[transition-state theory on HSE06-D3(BJ)//r2SCAN+rVV10 with a CCSD(T) cluster correction] hydrogen-terminated silicon (110) with one Si-H bond per top-layer atom, etch step (*Si)(*SiH)SiF2 + HCl(g) → (*Si)SiClF2 + *SiH2 (HCl breaking the Si-Si chain bond; once the site has reacted with 1 HF), supercell cross-section 1.25 nm² (remark: r2SCAN+rVV10 missed its lab check on barriers): base-10 logarithm of the reaction rate in s⁻¹ per unoccupied site, starting from the gaseous reactant at 1 Torr and 25 °C = -22.1, base-10 logarithm of the reaction rate in s⁻¹ per unoccupied site, starting from the gaseous reactant at 1 Torr and 250 °C = -11.4, base-10 logarithm of the reaction rate in s⁻¹ per unoccupied site, starting from the gaseous reactant at 1 Torr and 600 °C = -5.6, base-10 logarithm of the first-order rate constant in s⁻¹ for reaction of the adsorbed reactant at 25 °C = -15.6, base-10 logarithm of the first-order rate constant in s⁻¹ for reaction of the adsorbed reactant at 250 °C = -3.9
[transition-state theory on HSE06-D3(BJ)//r2SCAN+rVV10 with a ωB97M-V cluster correction] trimethylsilylated amorphous SiO2 (2.1 OSi(CH3)3 nm⁻², 2.1 OH nm⁻²), etch step (*O)3Si(OSi(CH3)3) + HF(g) → (*O)3SiF + Si(CH3)3(OH)(g) (HF replacing OSi(CH3)3), reaction site: Si, initial bonds to O: 1.59, 1.61, 1.65 and 1.65 Å, bond broken: 1.59 Å, cell area: 1.45 nm² (remark: r2SCAN+rVV10 missed its lab check on barriers; one patch of a glass that a learned potential made; one site of one small amorphous model): base-10 logarithm of the reaction rate in s⁻¹ per unoccupied site, starting from the gaseous reactant at 1 Torr and 25 °C = -9.9, base-10 logarithm of the reaction rate in s⁻¹ per unoccupied site, starting from the gaseous reactant at 1 Torr and 250 °C = -4.5, base-10 logarithm of the reaction rate in s⁻¹ per unoccupied site, starting from the gaseous reactant at 1 Torr and 600 °C = -1.6, base-10 logarithm of the first-order rate constant in s⁻¹ for reaction of the adsorbed reactant at 25 °C = -6.0, base-10 logarithm of the first-order rate constant in s⁻¹ for reaction of the adsorbed reactant at 250 °C = 2.1, base-10 logarithm of the first-order rate constant in s⁻¹ for reaction of the adsorbed reactant at 600 °C = 6.4